Calculated properties

RPBE+D4 gives Zr at the coincidence interface of Mo(110) with two sheets of graphene (one solute in every 1.12 nm², 16:22 surface cells coincident, 6.2° twist, graphene lattice strained by -0.1% and -2.6%) (remark: the same calculation in r2SCAN missed its lab check; an idealized interface, with no sites tried inside the graphene; its dispersion energy is unsure; its electronic state is unsure) a Rice-Wang change in cleavage work per impurity atom (negative when embrittling), impurity left on the Mo side of the cleaved interface of -0.19 eV.
RPBE gives Si at the Σ19 (116)[1-10] symmetric tilt grain boundary in bcc W (1 solute atom per 0.62 nm²) (remark: only its sign in r2SCAN was checked against measurements) an effect of solute on work of separation, per solute atom, Rice-Wang (positive = cohesion-enhancing, negative = embrittling), without solute rearrangement to other surface sites of -0.43 eV.